Simulation summary

r2SCAN on HSE06 geometries gives the point defect Ca_Al in alpha-Al2O3 (R-3c) (charge +1, spin 1, about C1 symmetry, nucleus: Al with 6 O at 1.80 to 2.12 Å, 2.12 Å from the atom with the most spin) (remark: the isotropic part lacks core polarization) an isotropic component of the aluminum-27 hyperfine interaction of -9.64 MHz and a ²⁷Al dipolar hyperfine coupling b (A_∥ = a_iso + 2b) of 0.18 MHz.
PBEsol on HSE06 geometries predicts that the (Zn_Al–Zn_Al) defect complex in w-AlN (charge +1, spin 3/2, about Cs symmetry, nucleus: Al with 4 N at 1.87 to 1.91 Å, 1.91 Å from the atom with the most spin, mean of 2 alike, the lower in isotropic coupling's size of 2 such) (remark: the isotropic part lacks core polarization) has an isotropic component of the aluminum-27 hyperfine interaction of -5.23 MHz and a ²⁷Al dipolar hyperfine coupling b (A_∥ = a_iso + 2b) of 0.33 MHz.